## Si (silicon), yttrium interstitial (Y_i), total spin moment of 2 μB in the +1 charge state and 3 μB in the 0 charge state
DD-r²SCAN results
remark: the spin is unsure; such values missed their lab check
luminescence band width at 0 K for capture of an electron by the defect with charge +1: 0.08 eV
emission FWHM at 0 K for hole capture in charge state 0: 0.10 eV

## 4H-silicon carbide [P63mc, hexagonal], substitutional cobalt impurity at the silicon site (Co_Si), at a hexagonal (h) Si lattice site, total spin moment 3 μB in the 0 charge state and 4 μB in the -1 charge state, a metastable rather than ground state in the 0 charge state
HSE06 hybrid DFT results
remark: the spin is unsure; such values missed their lab check
luminescence band width at 0 K for capture of an electron by the defect with charge 0: 0.35 eV
emission FWHM at 0 K for hole capture in charge state -1: 0.32 eV

## monoclinic hafnium oxide, tantalum interstitial (Ta_i), total spin moment of 0 μB in the +5 charge state and 1 μB in the +4 charge state
HSE06 hybrid DFT results
remark: the same atoms are lower as another defect; an unsure charge correction; such values missed their lab check
luminescence band width at 0 K for capture of an electron by the defect with charge +5: 0.51 eV

## beta-silicon nitride, substitutional arsenic impurity at the nitrogen site (As_N), N site with Si coordination number 3 and average bond distance 1.74 Å, supercell moment 1 μB for charge -1, 0 μB for charge -2, metastable atomic arrangement for charge -2
DD-r²SCAN results
remark: one charge is never the lowest (negative U); such values missed their lab check
emission FWHM at 0 K for hole capture in charge state -2: 0.77 eV

## alpha-quartz silica, carbon interstitial (C_i), total spin moment of 1 μB in the -1 charge state and 0 μB in the -2 charge state
HISS results
remark: such values missed their lab check
emission FWHM at 0 K for hole capture in charge state -2: 0.73 eV